Calculated properties

hexagonal Ga3FeNb2 (10-10) surface in P63/mmc, #194, 8.7 Å film; HSE06; density of states within about 0.2 eV of the Fermi energy: 0.311 states/eV per atom; spin polarization around the Fermi energy: -9.17 %
tetragonal Pt3RuSr2Ge4 in P-4m2, #115, Ni(Pt) defect (4-fold site), 1 in 9; HSE06; density of states within about 0.4 eV of the Fermi energy: 0.332 states/eV per atom
rhombohedral In6Cu7 in R-3m, #166, Zn(In) defect (16-fold site), 1 in 24; r2SCAN; density of states within about 0.4 eV of the Fermi energy: 0.320 states/eV per atom
orthorhombic magnesium manganite (MgMn2O4) in Fddd, #70; BLYP; max. atomic spin moment m_s: 3.414 Bohr magnetons
rhombohedral ScYCSe in R3m, #160; r2SCAN+rVV10; ΔH_f: -1.4 eV/atom
monoclinic monocalcium aluminate (CaAl2O4) in P21/m, #11, Be(Al) defect (site 2 of 2), 1 in 8; r2SCAN; theoretical widest gap in the density of states around E_F: 5.802 eV; theoretical energy gap between occupied and unoccupied states: 0.000 eV
monoclinic Ni7Pd5 (100) surface in C2/m, #12, 5.8 Å film; PBEsol; magnetization M: 0.6 μ_B/atom
monoclinic ZnHg2Cd2S5 in Cm, #8, neutral Cd(Hg) defect (site 1 of 2), 50-atom cell, from the pure elements; HSE06 (remark: doubtful: it includes the strain energy of another functional's geometry); ΔE_f: -1.1 eV
tetragonal SnCaS2 in P4/nmm, #129, Pb(Sn) defect, 1 in 8; PBEsol; ΔE_sub: -0.2 eV
rhombohedral Y2PTe in R-3m, #166, neutral V(P) defect, 28-atom cell; HSE06; density of states within about 0.4 eV of the Fermi energy: 0.327 states/eV per atom
triclinic Ga7N3Sb3As in P1, #1; r2SCAN; mixing enthalpy with respect to R3 Ga7N3As4 and R3 Ga7N3Sb4: 13.53 meV per atom
monoclinic Rh2BaSi2 in P21/c, #14, Co(Rh) defect (site 2 of 2), 6.25% Co; r2SCAN; lattice constant a: 7.909 Å; cell parameter along the b axis: 6.696 Å; c lattice constant: 7.662 Å; average distance from the dopant site to its 4 nearest neighbors: 2.260 Å; relative variation of the volume per atom: -0.799 %